* monoclinic europium bismuth oxide (EuBi₂O₄) in C2/m, monoclinic: r2SCAN+rVV10 calculated bandgap 0.0 eV
* monoclinic rubidium potassium chromium oxide (Rb₂KCrO₄) in C2/m, monoclinic: r2SCAN+U (remark: the magnetic order is undecided) largest atomic magnetic moment 0.76 μ_B, saturation magnetization 0.08 T, energy advantage of parallel spin alignment over the best alternative arrangement 0.0 meV per magnetic atom
* orthorhombic copper cobalt oxide (Cu₂CoO₃) in Pmmn, orthorhombic: PBE+U formation energy -0.9 eV atom⁻¹
* orthorhombic thallium cadmium selenide (Tl₂Cd₃Se₄) in Pnma, orthorhombic: r2SCAN+rVV10 average volume per atom 28 Å³ per atom
* tetragonal intermetallic Li₇Zr₂Tl₃ in I4/mmm, tetragonal: DFT (r2SCAN) (remark: the magnetic order is undecided) largest atomic magnetic moment 0.28 μ_B, saturation magnetization 0.00 T, magnitude of the spin polarisation of the Fermi-level density of states 0.0 %, energy advantage of parallel spin alignment over the best alternative arrangement -4 meV per magnetic atom
* La5Tl3I in P63/mcm: DFT-PBE formation energy -0.5 eV atom⁻¹
* Sm5CuBi3 in P63/mcm: DFT-PBEsol (remark: 4f levels left out) calculated bandgap 0.0 eV
* Mn3Ru in Fm-3m: DFT (r2SCAN) shear modulus G 49 GPa, E-modulus 130 GPa